Calculations on TlMgH$_{3}$ in Pm$\bar{3}$m (+3% biaxial strain in the (110) plane) with PET-OMAD-S (machine-learned potential) yield a strain energy of 5.182 meV per atom and a mean in-plane stress (negative in compression) of 2.183 GPa.

Calculations on Cu4Al3 in C2/m (+2% biaxial strain in the (001) plane, other dimensions held) with EAM (force field) yield a strain energy of 9.982 meV per atom and a mean in-plane stress (negative in compression) of 6.064 GPa.

Calculations on GeSi$_{2}$O$_{6}$ in C2 (+3.6% biaxial strain in the (010) plane, other dimensions held) with LDA yield a strain energy of 12.60 meV per atom and a mean in-plane stress (negative in compression) of 4.359 GPa.

Calculations on Co$_{2}$Mn$_{2}$N in P4/mmm (+2% biaxial strain in the (110) plane) with PET-OMat-S (machine-learned potential) yield a strain energy of 7.689 meV per atom and a mean in-plane stress (negative in compression) of 5.536 GPa.

With MACE-MPA-0 (machine-learned potential), we obtain for CrLaTeO$_{6}$ in P$\bar{3}$1c (+0.75% uniaxial strain along [11-20]) a strain energy of 0.387 meV per atom and an axial stress under uniaxial loading (tensile positive) of 1.213 GPa.

Calculations on Ti$_{2}$ZrHfO$_{8}$ in P422 (-3% uniaxial strain along [110]) with r²SCAN yield a strain energy of 6.024 meV per atom and an axial stress under uniaxial loading (tensile positive) of -5.994 GPa.

With PET-MAD-S 1.6 (machine-learned potential), we obtain for layered perovskite MoSr$_{2}$O$_{4}$ (-2.4% uniaxial strain along [110]) a strain energy of 3.537 meV per atom and an axial stress under uniaxial loading (tensile positive) of -3.508 GPa.

With MACE-MPA-0 (machine-learned potential), we obtain for TiZr$_{2}$HfO$_{8}$ in P2 (+1.5% shear strain between [010] and [001]) a strain energy of 0.380 meV per atom and a shear stress τ of 0.584 GPa.

Calculations on IrRhO$_{4}$ in Cmmm (-0.8% uniaxial strain along [001]) with MACE-MPA-0 (machine-learned potential) yield a strain energy of 0.770 meV per atom and an axial stress under uniaxial loading (tensile positive) of -2.785 GPa.

Calculations on ordered CdSe$_{0.25}$Te$_{0.75}$ in P3m1 (-1% biaxial strain in the (0001) plane) with GGA-PBEsol yield a strain energy of 1.755 meV per atom and a mean in-plane stress (negative in compression) of -0.752 GPa.

With PET-MAD-S 1.6+D3(BJ) (machine-learned potential), we obtain for MgCa$_{3}$F$_{8}$ in Cmmm (-1% biaxial strain in the (010) plane) a strain energy of 1.664 meV per atom and a mean in-plane stress (negative in compression) of -2.111 GPa.

Calculations on ordered Hf$_{0.5}$Zr$_{0.5}$O$_{2}$ in P$\bar{4}$m2 (+1.5% biaxial strain in the (001) plane) with PET-OMat-S (machine-learned potential) yield a strain energy of 8.610 meV per atom and a mean in-plane stress (negative in compression) of 7.860 GPa.

With Stillinger-Weber (force field), we obtain for a two-dimensional (2D) nanosheet of ordered W$_{0.5}$Mo$_{0.5}$S$_{2}$ (+0.5% biaxial strain in its plane) a strain energy of 0.635 meV per atom and an avg. in-plane σ$_{2D}$ (tension > 0) of 0.712 N/m.

With SevenNet-0 (machine-learned potential), we obtain for R-diniobium pentoxide (-1% biaxial strain in the (001) plane) a strain energy of 3.078 meV per atom and a mean in-plane stress (negative in compression) of -3.337 GPa.

With PET-OMat-S (machine-learned potential), we obtain for wurtzite ZnS in P63mc (-2.4% biaxial strain in the (11-20) plane) a strain energy of 9.727 meV per atom and a mean in-plane stress (negative in compression) of -3.129 GPa.

With PBE+D3(BJ), we obtain for zinc-blende copper monochloride (-1.5% biaxial strain in the (110) plane) a strain energy of 1.500 meV per atom and a mean in-plane stress (negative in compression) of -0.726 GPa.